| compound | system | functional | remark | force pulling the Cu back (at 132.1 fs) [eV/Å] | force pulling the Cu back (at 167.97 fs) [eV/Å] |
|---|---|---|---|---|---|
| clean Cu(111) surface | recoil ejection of Cu from the surface, kick along the outward normal to the Cu atom, which has 9 Cu-Cu bonds to the surface and is outermost, 0.66 nm² cell at 0 K, one trajectory after a recoil of 5.187 eV | r²SCAN molecular dynamics | may be off, as the trajectory didn't conserve energy well | 0.66 | 0.29 |